DFT results

With revPBE, we obtain for TiNbCo4 (space group F-43m) (-1.5% (110) biaxial strain) a D(E) averaged from about 0.2 eV below to about 0.2 eV above EF of 1.474 states/eV per atom.
With DFT-PBEsol, we obtain for In2TeS (space group R-3m) (under an applied pressure of 4 GPa) a D(E) averaged from about 0.2 eV below to about 0.2 eV above EF of 0.429 states/eV per atom and an average Fermi velocity of 8.072 10⁵ m/s.
Calculations on Be2RuPt (space group P4/mmm) (under an applied pressure of 2 GPa) with PW91 yield a D(E) averaged from about 0.2 eV below to about 0.2 eV above EF of 0.587 states/eV per atom.
Calculations on CoAuAl3 (space group P3m1) (uniaxial strain ∥ [0001]: -1%) with DFT-PBE yield a D(E) averaged from about 0.2 eV below to about 0.2 eV above EF of 0.234 states/eV per atom.
Calculations on ZrTiGeSi3 (space group C2) ((001) biaxial strain, ε∥ = +2%, ε⊥ = 0) with DFT-PBEsol yield a D(E) averaged from about 0.2 eV below to about 0.2 eV above EF of 0.348 states/eV per atom.
With RPBE, we obtain for HfWTe8 (space group P422) a D(E) averaged from about 0.2 eV below to about 0.2 eV above EF of 0.338 states/eV per atom.
With AM05, we obtain for PdHgPb4 (space group I422) (uniaxial strain ∥ [001]: -1%) a D(E) averaged from about 0.2 eV below to about 0.2 eV above EF of 0.401 states/eV per atom, an E(ε) − E(0) of 0.445 meV/atom and a uniaxial stress (tension positive) of -0.535 GPa.
Calculations on RuNi (space group R-3m) with PBE+SOC yield a D(E) averaged from about 0.2 eV below to about 0.2 eV above EF of 1.398 states/eV per atom and an average Fermi velocity of 3.484 10⁵ m/s.
With rev-vdW-DF2, we obtain for AuAlNI (space group R3m) a D(E) averaged from about 0.2 eV below to about 0.2 eV above EF of 0.332 states/eV per atom and an average Fermi velocity of 6.351 10⁵ m/s.
Calculations on ZnB2CSi (space group Pmn2_1) (under an applied pressure of 6 GPa) with DFT-PBEsol yield a D(E) averaged from about 0.2 eV below to about 0.2 eV above EF of 0.153 states/eV per atom.
With DFT (LDA), we obtain for HfSi3C2Ge2 (space group P3m1) (under an applied pressure of 6 GPa) a D(E) averaged from about 0.2 eV below to about 0.2 eV above EF of 0.409 states/eV per atom.
With DFT-PBEsol, we obtain for In2AlNAs2 (space group Imm2) (shear strain of +1.2% between the [001] and [010] directions) a D(E) averaged from about 0.2 eV below to about 0.2 eV above EF of 0.094 states/eV per atom, an E(ε) − E(0) of 0.367 meV/atom and a shear component of the stress tensor of 0.459 GPa.
Calculations on Pb2ZrNbO6 (space group P4/mmm) with DFT-PBEsol yield a D(E) averaged from about 0.2 eV below to about 0.2 eV above EF of 0.365 states/eV per atom.
With r2SCAN+SOC, we obtain for Mo2P3F3 (space group Cmmm) (under an applied pressure of 3 GPa) a D(E) averaged from about 0.2 eV below to about 0.2 eV above EF of 0.380 states/eV per atom.
Calculations on SnPbGe2 (space group P-4m2) with DFT-PBE (remark: doubtful) yield a D(E) averaged from about 0.2 eV below to about 0.2 eV above EF of 0.132 states/eV per atom.
Calculations on AgNiCu2Al4 (space group Pmmm) (+4.5% (001) biaxial strain) with DFT-r2SCAN yield a D(E) averaged from about 0.2 eV below to about 0.2 eV above EF of 0.219 states/eV per atom.